Within RPBE, Si_W at the (114)[1-10] symmetric tilt grain boundary in C11b WSi2 (one antisite atom per 0.82 nm²) (remark: not checked against measurements; the antisite atom relaxes over 1 Å off that site) is found to have a solute binding energy at the most stable site relative to a substitutional site in bulk WSi2, negative if bound of -2.56 eV.
Within r2SCAN, W-site S at the commensurate tetragonal WSi2(110)/TiN(111) heterointerface, N-terminated on the TiN side (substituting on the most compressed W site, one solute atom per 0.71 nm², matched at 4:9 surface cells, rotated by 0.2°, TiN strained by 1.2% and 0.4%) (remark: not checked against measurements; an idealized interface, with no sites tried inside the TiN; the solute relaxes over 1 Å off that site) is found to have a segregation energy E_seg (zero: solute substituting in bulk WSi2, negative: bound) of -4.59 eV.